| formula | space group | system | method | remark | result |
|---|---|---|---|---|---|
| Cu3SbSe4 | I-42m | - | OFR2 | - | N(E) within ~0.4 eV of EF 0.388 states/eV per atom |
| Hf3RhCu2Al3 | P31m | Ag substituting for Rh, 1 in 6 | PBEsol | - | N(E) within ~0.4 eV of EF 0.598 states/eV per atom |
| Zr5Ge3N | P63/mcm | Hf_Zr defect (8-fold site), 5% Hf doping | r2SCAN+SOC | - | N(E) within ~0.4 eV of EF 0.426 states/eV per atom |
| Sc2Ni4Pt4ZnAu | Pmm2 | - | PBEsol | - | N(E) within ~0.4 eV of EF 0.732 states/eV per atom; E_mix (ref. ScNi2Pt2Au and ScNi2Pt2Zn, both Imm2) -6.989 meV atom⁻¹ |
| Y7Ir2Te2 | Imm2 | - | r²SCAN | - | N(E) within ~0.4 eV of EF 0.741 states/eV per atom |
| PtPd2Al | I4/mcm | Mn substituting for Pt, 1 in 8 | r2SCAN+rVV10 | - | N(E) within ~0.4 eV of EF 0.470 states/eV per atom; near-EF spin polarization 1.17 %; net magnetic moment of the simulation cell (spin only) 4.814 Bohr magnetons; largest single-site spin moment (m_max) 4.223 Bohr magnetons |
| HfTiN2 | R3m | neutral Hf-on-Ti antisite, 28-atom cell | PBEsol | - | N(E) within ~0.4 eV of EF 0.384 states/eV per atom |
| hcp cobalt | - | Ge_Co defect, 2.78% Ge doping | r²SCAN | - | N(E) within ~0.4 eV of EF 0.815 states/eV per atom; near-EF spin polarization -66.41 %; net magnetic moment of the simulation cell (spin only) 59.16 Bohr magnetons; largest single-site spin moment (m_max) 1.791 Bohr magnetons |
| SrRuIrGa2 | I-4m2 | neutral Ga-on-Ru antisite, 25-atom cell | r²SCAN | doubtful: the average over energy may be far from the value at the Fermi level itself, and can even change the other way | N(E) within ~0.4 eV of EF 0.461 states/eV per atom |
| Au2Sb | P63/mmc | Ga_Sb defect, substituted fraction x = 1/8 | rMS-RPBEl | - | N(E) within ~0.4 eV of EF 0.362 states/eV per atom |
| ordered Hf0.5Zr0.5Cu3 | Pmm2 | neutral V_Cu defect (site 3 of 4), periodic cell with 32 atoms | HSEsol | - | N(E) within ~0.4 eV of EF 0.419 states/eV per atom |
| CoPtNi2Al4 | I4/mmm | Si_Al defect, substituted fraction x = 1/16 | MGGAC | - | N(E) within ~0.4 eV of EF 0.312 states/eV per atom; near-EF spin polarization -8.81 %; net magnetic moment of the simulation cell (spin only) 7.115 Bohr magnetons; largest single-site spin moment (m_max) 1.459 Bohr magnetons |
| TiGa6 | P63/mmc | - | HSE06 | - | N(E) within ~0.4 eV of EF 0.332 states/eV per atom |
| gamma′-TaCo3 | - | Cu_Co defect, substituted fraction x = 1/24 | PBEsol | - | N(E) within ~0.4 eV of EF 1.041 states/eV per atom |
| 2H-niobium disulphide | - | Br_S defect, 6.25% Br doping | rVV10 | doubtful: the cells may differ in a second way, such as a distortion that only some of them made, so their differences needn't come from the stated change | N(E) within ~0.4 eV of EF 0.610 states/eV per atom |
| ordered Ta0.375Nb0.625N | P-6m2 | Mo_Ta defect (site 1 of 2), 11.1% Mo doping | r²SCAN | - | N(E) within ~0.4 eV of EF 0.158 states/eV per atom |
| NiZnGa | Pmmm | neutral Zn_i defect, periodic cell with 36 atoms | PBEsol | - | N(E) within ~0.4 eV of EF 0.378 states/eV per atom |
| Ge7C | Pmm2 | - | r2SCAN+rVV10 | - | N(E) within ~0.4 eV of EF 0.064 states/eV per atom |
| SrMg5 | P4/mmm | - | TPSS | doubtful | N(E) within ~0.4 eV of EF 0.472 states/eV per atom |
| Mg2Pt5Cu | I4/mmm | neutral V_Mg defect, periodic cell with 32 atoms | r²SCAN | - | N(E) within ~0.4 eV of EF 0.623 states/eV per atom |
| Ti2AlC MAX phase | - | Nb_Ti defect, substituted fraction x = 1/16 | r²SCAN | - | N(E) within ~0.4 eV of EF 0.368 states/eV per atom |
| Ta2PdSe6 | C2/m | Nb_Ta defect, substituted fraction x = 1/6 | vdW-DF2 | - | N(E) within ~0.4 eV of EF 0.182 states/eV per atom |
| VMnCoSi | F-43m | - | PBEsol | - | N(E) within ~0.4 eV of EF 0.856 states/eV per atom; near-EF spin polarization 45.89 %; largest single-site spin moment (m_max) 0.635 Bohr magnetons |
| Hf5Ir3 | P63/mcm | - | PBEsol | - | N(E) within ~0.4 eV of EF 0.846 states/eV per atom |